Computed values

According to r2SCAN+rVV10, monoclinic LiCl5 (space group Cm) has a hole effective mass along b of 1.3 m0, a hole effective mass at 2° from the c* axis of 9.5 m0 and a mh at 2° to [100] of 29 m0. According to r2SCAN, tetragonal Ni5ZnS (space group P4/mmm) has a K0 of 193 GPa. According to r2SCAN, CaMg(SO4)2 (space group P-3m1) has a density of states effective mass for electrons of 0.73 m0, an electron effective density of states (Nc) at room temperature of 1.6e+19 per cm³, an energy of the next conduction band above the lowest one of 0.35 eV, an effective hole mass of 2.7 m0, a valence-band density-of-states effective mass of 4.4 m0 and a Nv at room temperature of 2.3e+20 per cm³. At the r2SCAN level, monoclinic Ti6C3O2N (space group C2/m) shows a principal component of the electric field gradient at the oxygen site of -0.51 ×10²¹ V/m², an EFG asymmetry parameter η at the O site of 0.34, a modulus of the oxygen nuclear quadrupole coupling e²Qq/h of 0.318 MHz, a highest-frequency O NQR line of 0.093 MHz, a principal component of the electric field gradient at the nitrogen site of -0.45 ×10²¹ V/m² and an EFG asymmetry parameter η at the N site of 0.70. At the r2SCAN level, monoclinic Mg5Ru (space group C2/m) shows a DOS at the Fermi level of 0.41 per eV per atom. At the r2SCAN+rVV10 level, In5Bi2Te (space group Cm) shows a volume-normalized absorption cross section of a small nanosphere in water (400–700 nm) of 9.6 μm²/μm³ and a volume-normalized absorption cross section of a small nanosphere in water (700–1350 nm) of 3.1 μm²/μm³. According to r2SCAN, hexagonal CrNb3S6 (space group P6322) has an occupation n_3d per Cr atom of 4.8, a barycentre of the filled part of the Cr 3d band referenced to the Fermi energy of -3.18 eV, an occupation n_4d per Nb atom of 4.2, an occupation n_3p per S atom of 4.5 and a barycentre of the filled part of the S 3p band referenced to the Fermi energy of -4.40 eV. According to r2SCAN, rhombohedral Y4MgRu2Ag (space group R-3m) has a ρλ figure of merit along the worst transport axis of 15.0 ×10⁻¹⁶ Ω m². According to r2SCAN+rVV10, monoclinic Na3Pm2BiSe6 (space group C2/m) has a density of states effective mass for electrons of 1.4 m0, an electron effective density of states (Nc) at room temperature of 4.2e+19 per cm³, an energy of the next conduction band above the lowest one of 0.17 eV, an effective hole mass of 1.5 m0, a valence-band density-of-states effective mass of 5.8 m0 and a Nv at room temperature of 3.5e+20 per cm³. According to r2SCAN+rVV10, triclinic C4H9Br2NO2Pb2 (space group P-1) has an occupation n_2p per N atom of 3.7, an occupied N 2p band centre relative to the VBM of -5.14 eV, an occupation n_1s per H atom of 0.7, an occupied H 1s band centre relative to the VBM of -5.44 eV, an occupation n_6s per Pb atom of 1.9 and an occupied Pb 6s band centre relative to the VBM of -5.99 eV. At the r2SCAN+U shifted to the HSE06 gap level, monoclinic Co3FeO8 (space group Cc) shows a static refractive index n(0) of 3.48, an ion-clamped dielectric constant of 12.1, a refractive index n (λ = 589 nm) of 3.11, a long-wavelength Δn of 0.627, a birefringence Δn at 589 nm of 0.628 and a threshold energy for direct absorption of 1 per micrometer of 1.04 eV. At the r2SCAN level, tetragonal ordered Sr0.5Ca0.5Au (space group P4/mmm) shows a Sr 4d contribution to N(EF) in states per eV per Sr atom of 0.87, a Ca 3d contribution to N(EF) in states per eV per Ca atom of 0.63 and an Au 5d contribution to N(EF) in states per eV per Au atom of 0.050. At the r2SCAN level, the 99Ru Mössbauer spectrum of Mg2Ru3Ga5 (space group C2/c) shows a mean isomer shift δ with respect to metallic ruthenium of -0.53 mm/s. According to r2SCAN, tetragonal SrAu4Ga8Si (space group P4mm) (remark: metallic, and in good metals electrons carry most of the heat) has a B/G of 3.78, a compressional wave velocity of 3.56 km/s, a S-wave velocity VS of 1.57 km/s, an average elastic wave velocity vm of 1.77 km/s, a TD of 197 K and a minimal lattice thermal conductivity (k_min) of 0.52 W/mK. At the r2SCAN level, Pd2PtZn8 (space group C2/m) shows a DOS at the Fermi level of 0.26 per eV per atom. At the r2SCAN level, La2Cu2SnGe (space group P-6m2) shows a V/N of 23.6 Å³ per atom.